Computed values

formula & method & remark & result \\
\hline
R$\bar{3}$c Cr$_{2}$O$_{3}$(0001)/P6$_{3}$/mmc MoSe$_{2}$(0001) interface & r2SCAN+rVV10 & - & work of separation 0.496 J/m²; shortest distance across 2.74 Å; interface dipole 0.0468 eV \\
Fm$\bar{3}$m Au(111)/Aea2 Si$_{2}$CN$_{4}$(100) interface & r2SCAN+rVV10 & this method failed a lab check: work of separation & work of separation 0.849 J/m² \\